InGaZnO<sub>4</sub> (amorphous, low density, 4.75 g/cm³), Ga atom (bonded to 4 O; 3.89 Å from the defect) at an O vacancy holding two H (charge +2; as one H on metal and a hydroxyl; the missing O was bonded to 2 In and 1 Ga; nearest metals Ga at 1.7 Å, In at 2.0 Å, In at 2.4 Å, Ga at 3.3 Å and Zn at 3.8 Å) by HSE06 on r2SCAN geometries (remark: such values missed their lab check; a learned potential made the glass) → ⁷¹Ga C_Q 25.6 MHz